With PBE, we obtain for Pd2SiGe (space group P2_1) (remark: doubtful: the cell and its end members may not have kept one structure) an energy relative to the composition-weighted average of PdSi and PdGe in their P213 forms of -8.323 meV/atom.